Simulation summary

ZrPdAuZn in F-43m by MACE-MPA-0 (machine-learned potential) => Voigt–Reuss–Hill shear modulus 14.77 GPa, polycrystalline Young's modulus (Hill) 42.61 GPa, isotropic Poisson ratio (VRH) 0.442, vL (polycrystal) 3.617 km s⁻¹, vt (polycrystal) 1.164 km s⁻¹, Debye characteristic temperature from elastic data 151.9 K
tetragonal Cs₂MoOBr₅ in I4mm, under biaxial strain of +3% in the (001) plane by PBEsol => magnetic moment per atom 0.11 μB per atom
tetragonal Au₂Ag₂SnSb in I4mm, in the unit cell of Au₂Cu₂SnSb by r2SCAN => N(E) within ~0.2 eV of EF 0.276 states/eV per atom
monoclinic ordered BeSiP₀.₅Sb₁.₅ in C2 by WC => computed lowest direct band-gap energy E_dir 0.682 eV
trigonal Pb₃Hf₂ZrO₉ in P3m1 by MACE-MPA-0 (machine-learned potential) => lowest ω_opt(Γ) (< 0 if imaginary) 30.72 1/cm
rhombohedral PdCdF₆ in R3̄ by PBEsol => lowest ω_opt(Γ) (< 0 if imaginary) 113.0 1/cm
MoSSe in P21/m, on the lattice of ZrSSe by rVV10 => lowest ω_opt(Γ) (< 0 if imaginary) 70.84 1/cm
tetragonal Mg₄GeS₅ in I4 by r2SCAN => static dielectric constant κ 32.9